Calculated properties

## polar orthorhombic (Pca21) Hf0.5Zr0.5O2 with S on 3.12% of the anion sites, relaxed lattice parameters and positions (zero stress), one Hf16Zr16O62S2 SQS, no configurational averaging
r2SCAN+rVV10 results
effective number of nearest neighbors of Hf: 6.6
mean Hf bond length: 2.140 Å
effective number of nearest neighbors of Zr: 6.7
mean Zr bond length: 2.155 Å
effective number of nearest neighbors of O: 3.4
mean O bond length: 2.143 Å

## amorphous multicomponent oxide with In, Ga and Zn cations in a mole ratio of 5:1:3, O atom (bonded to 2 Ga and 1 Zn; 3.30 Å from the defect) at an O vacancy (charge +2; the missing O was bonded to 1 Ga and 2 Zn; nearest metals Zn at 2.4 Å, Zn at 2.5 Å, Ga at 2.7 Å, In at 2.9 Å and Ga at 3.4 Å)
r²SCAN results
remark: such values missed their lab check; a learned potential made the glass
electric quadrupole coupling constant C_Q of the O-17 nucleus: 5.32 MHz
quadrupolar asymmetry: 0.80

## amorphous InGaZnO4 with a low mass density of 5.24 g cm⁻³, O atom (bonded to 3 In and 1 Ga; 3.23 Å from the defect) at an O vacancy holding one H (charge -1; as H on metal; the missing O was bonded to 2 Ga and 1 Zn; nearest metals Zn at 1.5 Å, Ga at 1.7 Å, Ga at 2.1 Å, In at 3.3 Å and In at 3.8 Å)
r²SCAN results
remark: such values missed their lab check; a learned potential made the glass; metals trap two of the electrons, and in HSE06 such forms are almost never as stable as charge +1
electric quadrupole coupling constant C_Q of the O-17 nucleus: 2.07 MHz
quadrupolar asymmetry: 0.56

## one Re atom on a freestanding ML h-BN membrane with a single N-site vacancy (V_N), at its adsorption site for approach from above, sheet supercell of 71 atoms
HSE06+rVV10 on r2SCAN+rVV10 geometries results
highest occupied level relative to vacuum on the atom side: -4.72 eV
lowest unoccupied molecular orbital (LUMO) energy with respect to the vacuum on the atom's side of the sheet: -2.37 eV

## one copper atom incorporated on the iridium sublattice of IrAl at 0.3 Å below the Al/Ir-terminated (110) face
r2SCAN+rVV10 on rescaled rev-vdW-DF2 geometries results
remark: the same calculation in rev-vdW-DF2 missed its lab check on pure metals
substitution energy of Cu for Ir relative to bulk Cu and bulk Ir: 0.84 eV
energy of the impurity at this site relative to the same kind of site 4.4 Å deep (negative means more stable here): -0.84 eV

## isolated neutral Au–Tl diatomic system, lowest state found, referenced to the free atoms
scalar-relativistic ωB97M-V results
remark: not checked against measurements
pair potential V(r) at r = 0.45 Å: 8301.3 eV
pair potential V(r) at r = 0.5 Å: 5777.1 eV
pair potential V(r) at r = 0.6 Å: 3040.7 eV
pair potential V(r) at r = 0.7 Å: 1720.7 eV
pair potential V(r) at r = 0.8 Å: 1015.8 eV
pair potential V(r) at r = 0.9 Å: 621.1 eV

## gaseous SiF2I2, name: difluorodiiodosilane
ωB97M-V//ωB97X-D3(BJ) results
remark: not checked against measurements
adiabatic EA: 1.36 eV
vertical detachment energy of the anion: 2.75 eV

## quartz (SiO2) (P3_221), Al-for-Si substitution neighboring a Ga-for-Si substitution (Al_{Si}–Ga_{Si}), charge -1, C1 symmetry, atom: the defect's Al, with 4 O as neighbours
HSE06 at r2SCAN's lattice results
highest single-atom vibrational wavenumber with all other atoms frozen: 625 cm^-1

## amorphous HfO2 with 6.7 OH per nm², reaction O-H* + WF6 → O-WF5* + HF, 1.19 nm² cell
optB88-vdW//r2SCAN+rVV10 results
remark: r2SCAN+rVV10 missed its lab check on barriers; a higher saddle may lie on the way; a lower path may exist; one patch of a glass that a learned potential made
ETS relative to the separated reactants: -1.10 eV

## an isolated pair of neutral B and Al atoms, lowest electronic state found, relative to the separate atoms
scalar-relativistic PBE0 results
remark: not checked against measurements
pair potential V(r) at r = 1.3 Å: 6.943 eV
pair potential V(r) at r = 1.4 Å: 3.611 eV
pair potential V(r) at r = 1.5 Å: 1.305 eV
pair potential V(r) at r = 1.6 Å: -0.224 eV
pair potential V(r) at r = 1.8 Å: -1.748 eV

## SiHCl2 adsorbed on Co/Si-terminated CoSi(100) precovered with 8.5 Cl per nm², 1.17 nm² cell
r2SCAN+rVV10//rev-vdW-DF2 results
remark: the same calculation in rev-vdW-DF2 missed its lab check on clean surfaces; the surface itself rearranges; the energy of spin polarization is rev-vdW-DF2's; the layer rearranges into a higher form than its reference, and a lower one may exist; the slab's lower magnetic state isn't used
formation energy taking HCl(g), SiH4(g) and H2(g) as reference states: -0.71 eV
change in E_ads with respect to the pristine surface (positive = less strongly bound): 2.70 eV

## perovskite SrTiO3 with 4 Ca for Sr in 8 formula units, one quasi-random cell, (110) film at 0% biaxial strain, space group Pm, pseudocubic axes a ≤ b
PBEsol on r2SCAN+rVV10 geometries results
remark: this method missed its lab check; for one orientation of the dopants
high-frequency dielectric constant along a: 6.09
relative permittivity at optical frequencies for E ∥ b: 5.58
c-axis electronic dielectric constant: 6.09